Computed values

Task: estimate the PBEsol result for SC16 GaAs in Pa-3.
Answer: theoretical bandgap energy 0.00 eV
As measured, GaAs (sphalerite, F-43m) has a band gap of 1.43 eV (at Γ).

Q: What does LDA give for SrSc2ZrO6 in P-3m1?
A: The theoretical bandgap energy is 3.19 eV.

Q: What does MACE-MPA-0 (machine-learned potential) give for Ti6Al3C2N in Cm?
A: The softest optical mode frequency at q = 0 (negative if unstable) is 159.4 cm^-1.

Task: estimate the HSE12s+SOC result for L10 VPt (+2% biaxial strain in (001), no Poisson relaxation).
Answer: theoretical bandgap energy 0.00 eV

Q: What does r2SCAN give for TaVTi4Ga2 in I4/mmm (ε_biax = +2% in the (001) plane) (remark: without LO-TO splitting)?
A: The top zone-centre optical mode is 277 cm^-1.

Task: estimate the PET-MAD-S 1.6 (machine-learned potential) result for Cs3HF2 in P-3m1.
Answer: E_form -2.00 eV atom⁻¹

Task: estimate the r2SCAN result for Ru3Rh2Ag in P3m1.
Answer: resistivity ρ at 300 K 17.4 μΩ·cm

Q: What does sX-LDA give for CoPtSe4 in P2/m?
A: The theoretical bandgap energy is 0.00 eV.